Within r²SCAN+rVV10 with HSE06 band edges, the RbCaF3(100)/SiO2(001) (P41212) interface is found to have a valence offset (film less substrate) of -0.41 eV and a conduction offset (film less substrate) of 0.75 eV.
Fd-3m Ge(110) on Pbam PbZrO3(001) was studied in r²SCAN+rVV10, where its work of separation equals 0.85 J/m², its shortest distance across equals 1.88 Å and its interface dipole equals 1.62 eV.
Within r²SCAN+rVV10 with HSE06 band edges, a Th(111)/RbSmSe2(10-14) Schottky contact (remark: this method failed a lab check: a barrier's change between two metals on one substrate; 4f levels left out) is found to have an electron barrier of 0.26 eV and a hole barrier of 2.25 eV.
an interfacial B_Ge or B_Si defect in the Si0.5Ge0.5/Si(111) heterostructure (incorporated dose: 1.95x10^14 at/cm2) was studied in r2SCAN meta-GGA (remark: the alloy is an ordered stand-in), where its segregation energy (from the interior of Si) equals -0.25 eV, its segregation energy (from the interior of Si0.5Ge0.5) equals 0.05 eV and its partition energy (inside Si0.5Ge0.5 less inside Si) equals -0.30 eV.